With PBE0-D3(BJ)//ωB97X-D3(BJ), we obtain for the gas-phase dissociative ionization e⁻ + WOF4(OMe2) → WOF4⁺ + Me2O + 2 e⁻ (remark: not checked against measurements) a reaction threshold energy from thermochemistry at 0 K of 13.50 eV.
With HSE06 on r²SCAN+rVV10 geometries, we obtain for a slab model of the orthorhombic Pca21 ZrO₂ (100) surface (free-standing, 6 cation layers) (polar axis ∥ c, double-sided H₂O adsorption at 1 per 26 Å² per face) (remark: not checked against measurements; sensitive to the arrangement of H) an abs(E_vac(top face) − E_vac(bottom face)) of 0.00 eV and an ionisation potential shift relative to the clean slab (measured from the bulk valence band maximum, averaged over the two faces) of -0.60 eV.